Crystal  Space group  Case  Functional  Remark  Result
amorphous InGaZnO4 with a low mass density of 5.24 g cm⁻³  -  In atom (with a share of the trapped electrons; neighbours O at 2.16, 2.19, 2.35 and 2.44 Å; nearest metal In at 2.97 Å; 4.5 Å from the defect) at interstitial H (charge -1; as a hydroxyl; nearest metals Zn at 2.5 Å, In at 2.7 Å, Zn at 2.7 Å, Ga at 3.0 Å and Zn at 3.2 Å)  HSE06 on r2SCAN geometries  such values missed their lab check, which had only other elements; a learned potential made the glass; metals trap two of the electrons, and in HSE06 such forms are almost never as stable as charge +1; includes a lasting rearrangement of the glass  ¹¹⁵In nuclear quadrupole coupling constant (C_Q) -265 MHz; asymmetry parameter of the nuclear quadrupole interaction 0.70
outward diffusion of H at the Ru(0001) surface  -  the most weakly bound atom of an adsorbed layer of 15.7 H atoms/nm² (9 per cell), with the others left on the surface, from its most stable site up to 2.15 Å deep to that on the surface, no tunneling  BEEF-vdW + harmonic transition-state theory on rescaled rev-vdW-DF2 geometries and vibrations  not checked against measurements  log₁₀(k/s⁻¹) at 200 °C 11.9; log₁₀(k/s⁻¹) at 300 °C 12.1; log₁₀(k/s⁻¹) at 400 °C 12.2
gas-phase dissociation Hf(CF3)(OMe)3⁺ (rearranged) → Hf(OMe)3⁺ + CF3  -  -  ωB97M-V//ωB97X-D3(BJ)  not checked against measurements  D(0 K) 0.85 eV
cyclo[C(CC)CCH(O)CCHCH]* fragmentation to cyclo[CCCH(O)CCHCH]* + C2* on the (111) surface of molybdenum  -  -  rev-vdW-DF2  not checked against measurements  reaction energy for separately adsorbed reactants and products 0.07 eV
methylated a-SiO2 representing SiOCH, with surface densities of 2.8 nm⁻² for Si-CH3 and 1.4 nm⁻² for OH  -  TaCl5 adsorbed on a full inhibitor layer of (dimethylamino)trimethylsilane (bound by SiMe3(NMe2) + H* → SiC3H9* + C2H7N; 0.7 per nm²), 1.45 nm² periodic slab model  rev-vdW-DF2//r2SCAN+rVV10  not checked against measurements; one patch of a glass that a learned potential made; the slab may have a lower form  molecular ΔE_ads (negative for binding) -0.45 eV
Pt_3 cluster adsorbed on W(110)  -  unreacted with the surface  PBEsol  the same calculation in r2SCAN+rVV10 missed its lab check  energy of the heaped or upright form less the flat-lying form 2.66 eV
adsorbed-state dissociation Co(CH3C(O)CHC(CH2)O)* → Co* + CH3C(O)CHC(CH2)O* on CoAl(110) terminated by both Al and Co  -  -  harmonic transition-state theory on rev-vdW-DF2  this method missed its lab check on barriers; the saddle has no imaginary mode on a rigid slab; the program warned about an electronic state  base-10 logarithm of the forward reaction rate constant in s⁻¹ at 200 °C 6.9; base-10 logarithm of the forward reaction rate constant in s⁻¹ at 300 °C 7.7; base-10 logarithm of the forward reaction rate constant in s⁻¹ at 400 °C 8.4
m-HfO2  -  Ti_i center, charge +3, spin 1/2, about C1 symmetry, nucleus: Ti with 6 O at 1.89 to 2.67 Å and 2 Hf at 2.57 to 2.69 Å, part of the defect and with the most spin  HSE06  transition-metal guests' couplings missed their lab check; much of the isotropic part may be the PAW potential's error; the orbital term is left out, and may be large  principal titanium-47 hyperfine parameter closest to zero -3.33 MHz; intermediate-magnitude principal value of the ⁴⁷Ti hyperfine tensor 16.7 MHz; largest-magnitude principal value of the ⁴⁷Ti hyperfine tensor 40.6 MHz; core-polarization contribution to the ⁴⁷Ti isotropic hyperfine coupling 46.9 MHz
4H-SiC  P63mc  Cu on Si's site, on the hexagonal site of Si, net spin 3 μB at charge 0 and 2 μB at charge -1  DD-r2SCAN + one-dimensional multiphonon theory with HSE06 coupling  other routes probably dominate; such values missed their lab check badly, and real capture can be far faster  σp (direct multiphonon, 300 K, q = -1) 6.9e-23 cm²
the reaction Ti(C2H4)F3* → TiF3* + C2H4* on Al-terminated γ-TiAl(110)  -  -  harmonic transition-state theory on RPBE//rev-vdW-DF2  -  base-10 logarithm of the forward reaction rate constant in s⁻¹ at 200 °C 4.4; base-10 logarithm of the forward reaction rate constant in s⁻¹ at 300 °C 6.0; base-10 logarithm of the forward reaction rate constant in s⁻¹ at 400 °C 7.1
H/Si(100)-(2×1) at 1 ML coverage (one H on each dimerized Si)  -  gain peak (mostly the rock of CH3 bonded to N) in the infrared difference spectrum (after less before, reacting groups only, field normal to the surface, 20 cm-1 line width) of the step Si-H* + Hf(NEtMe)4 → Si-Hf(NEtMe)3* + HNEtMe, slab model with a cell area of 1.2 nm²  r2SCAN+rVV10  not checked against measurements; this method's intensities are noisy on Si and Ge, and weak ones by twofold or more; the product may have lower forms  IR intensity gain per cell, expressed as a single line of equal peak height 9.4 km/mol
β-Si3N4  P63/m  Zr on Si's site, in its lowest form at each charge  HSE06  not checked against measurements  (0/−) CTL above the VBM 4.48 eV; linear pressure coefficient of ε(0/-1) − E_VBM 10 meV/GPa; rate of change with pressure of EC − ET for the (0/-1) level 3 meV/GPa